We ran LDA on antifluorite Br₆IrK₂ and found that its electronic density of states near the Fermi level (within about 0.2 eV) is 0.880 states/eV per atom. We ran N12 on a (110) slab of CuHf₄Pd in #123 (thickness t = 4.5 Å) and found that its electronic density of states near the Fermi level (within about 0.2 eV) is 1.296 states/eV per atom. When La3FeAl3Si2 in P-62m is calculated with vdW-DF3-opt1, the electronic density of states near the Fermi level (within about 0.2 eV) is 0.591 states/eV per atom. We ran HSE06 on a (001) slab of RhTa in #129 (thickness t = 17.9 Å) and found that its electronic density of states near the Fermi level (within about 0.2 eV) is 0.680 states/eV per atom. We ran r2SCAN on the (100) surface of WCo2Pt in I-4m2 (5.5 Å film) and found that its electronic density of states near the Fermi level (within about 0.2 eV) is 0.797 states/eV per atom, its DOS spin polarization near EF is -20.68 % and its maximum local spin moment is 1.959 μ_B. When a (110) slab of Cu₃Ni in #123 (thickness t = 3.5 Å) is calculated with PBEsol (remark: doubtful), the electronic density of states near the Fermi level (within about 0.2 eV) is 1.020 states/eV per atom. When a (001) slab of In₂PtSc in #63 (thickness t = 3.8 Å) is calculated with PBEsol, the electronic density of states near the Fermi level (within about 0.2 eV) is 1.501 states/eV per atom. We ran r2SCAN on a (100) slab of NiS₂ (~9 Å thick, outermost S replaced by Te) and found that its electronic density of states near the Fermi level (within about 0.2 eV) is 0.661 states/eV per atom.